Simulation summary

Formula & Symmetry & System & Method & Remark & Result \\
\hline
gaseous ClO3 & - & name: chlorine trioxide & ωB97M-V//ωB97X-D3(BJ) & - & adiabatic EA 4.12 eV \\
gas-phase ion-pair dissociation e⁻ + MnI(CO)5 → Mn(CO)5⁺ + I⁻ + e⁻ & - & - & ωB97M-V//ωB97X-D3(BJ) & not checked against measurements; far from the other functionals & minimum energy thermochemically required for the reaction at 0 K 6.53 eV \\
isolated neutral F–Hf atom pair & - & lowest electronic state found, unrestricted calculation & scalar-relativistic r2SCAN & - & expectation value of S² at a separation of 0.2 Å 0.75; expectation value of S² at a separation of 0.25 Å 0.75; expectation value of S² at a separation of 0.3 Å 0.75; expectation value of S² at a separation of 0.35 Å 0.75; expectation value of S² at a separation of 0.4 Å 0.75; expectation value of S² at a separation of 0.45 Å 0.76 \\
polar orthorhombic (Pca21) HfO$_2$ with Ce on 9.38% of the cation sites & - & 0 GPa, Hf$_{29}$Ce$_3$O$_{64}$ quasirandom supercell, single configuration & r2SCAN+rVV10 & not checked against measurements & tr(ε$_∞$)/3 4.95 \\
gas-phase dissociative electron attachment e⁻ + Si(iPr)Cl2 → SiCl2 + iPr⁻ & - & - & PBE0-D3(BJ)//ωB97X-D3(BJ) & not checked against measurements & minimum energy thermochemically required for the reaction at 0 K 2.25 eV \\
gaseous Ta(NMe2)5 & - & - & PBE0-D3(BJ) & - & minimum Ta-N distance from the central atom to a ligand 1.980 angstrom; d$_{max}$(Ta-N), center to ligand 2.039 angstrom; intrinsic atomic orbital partial charge on the central tantalum 1.53 e; Q$_{Bader}$ of the central Ta 2.69 e \\
gaseous MoCl2Br3 & - & name: tribromodichloromolybdenum & B2GP-PLYP-D3(BJ)//ωB97X-D3(BJ) & not checked against measurements; a ground state's spin is unsure & adiabatic ionization energy 8.54 eV \\
F_O in amorphous In-Ga oxide (In:Ga = 1:2) & - & threefold O site in the pristine host with Ga at 1.83 Å and In at 2.06 and 2.15 Å, E$_F$ = E$_C$, ½F$_2$ and ½O$_2$ as references & r²SCAN & a learned potential made the glass; not checked against measurements; one site in one model & formation energy of the defect in the +1 charge state -0.55 eV; formation energy of the defect in the -1 charge state 0.12 eV \\
dissociative electron capture by gaseous LaH$_2$(OH) to give LaH(OH) + H⁻ & - & - & ωB97M-V//ωB97X-D3(BJ) & not checked against measurements & minimum energy thermochemically required for the reaction at 0 K 2.20 eV \\
gaseous FeCpCl(CO)2 & - & name: dicarbonylchloro(cyclopentadienyl)iron & ωB97X-D3(BJ) & - & Hirshfeld atomic charge of Fe 0.05 e; sum of Hirshfeld atomic charges over the C5H5 ligand 0.16 e; Hirshfeld atomic charge of Cl -0.32 e; Hirshfeld partial charge on each coordinated CO 0.06 e \\
hydroxylated α-Al$_2$O$_3$(0001) (15.3 bridging OH/nm²) & - & band of the O-H stretch of weakly hydrogen-bonded OH bonded to two Al (the lower in wavenumber of 2 such; one mode per cell) at the reacting site after the step O-H* + SiMe2(NMe2)2 → O-SiMe2(NMe2)* + HNMe2, simulation cell of 1.4 nm² & r2SCAN+rVV10 & not checked against measurements; the product may have lower forms & IR band intensity per simulation cell (electric field along the surface normal) 26 km/mol \\
GaN & P63mc & wurtzite structure, in uniaxial strain normal to (10-10), lateral lattice held & GGA-PBEsol & - & true tensile stress at 1.2% strain 4.08 GPa; true tensile stress at 3% strain 9.84 GPa; true tensile stress at 6% strain 18.5 GPa; true tensile stress at 9% strain 25.8 GPa; true tensile stress at 12% strain 31.7 GPa; true tensile stress at 15% strain 35.4 GPa \\
ZrSi2 & Cmcm & Cu on Si's site, the 4c Si site whose nearest neighbor is Si at 2.39 Å & r²SCAN & not checked against measurements & E$_f$ − E$_f$,min for Cu sites, Zr-rich limit bounded by zero native defect formation energy 0.00 eV; E$_f$ − E$_f$,min for Cu sites, Si-rich limit bounded by zero native defect formation energy 0.69 eV; relative formation energy of Cu (most stable site = 0) at chemical potentials midway between the two limits 0.00 eV \\
fluorinated monoclinic HfO2(-111), with 18.3 F per nm² & - & reaction Hf(C2H5)3* + F* → Hf vacancy + HfF(C2H5)3(g) at a top Hf atom (originally bonded to already come out onto the surface, 6.3 Å from its site, and has 6 F), in a rebuilt form of the surface, 1.31 nm² cell & HSE06-D3(BJ)//r2SCAN+rVV10 & not checked against measurements; the surface has many rebuilt forms, and lower ones may exist; the surface is metastable, as it has a lower form & ΔE$_{des}$ of the etch product 2.72 eV \\
OH-terminated m-HfO$_2$(-111) (terminal OH: 2.3 nm⁻², bridging OH: 2.3 nm⁻²) & - & C atom (bonded to 2 H, C and Ru, and to Hf of the surface) of intact adsorbed (2,4-dimethylpentadienyl)(ethylcyclopentadienyl)ruthenium, adsorption density 0.76 nm⁻² & r2SCAN on r2SCAN+rVV10 geometries & - & Bader effective charge of carbon in the ground state -0.24 e; final-state Bader charge of C, including the core-hole charge -1.27 e; Bader electrons gained by the adsorbate upon core-hole creation (overestimates the charge transfer) 0.12 \\
gaseous Si(vinyl)4 & - & name: tetravinylsilane & binary-encounter-Bethe (BEB) theory on Hartree-Fock orbitals with an ωB97M-V threshold & not checked against measurements & peak total electron-impact ionisation cross-section 22.2 Å²; electron impact energy at maximum σ$_{ion}$ 71 eV \\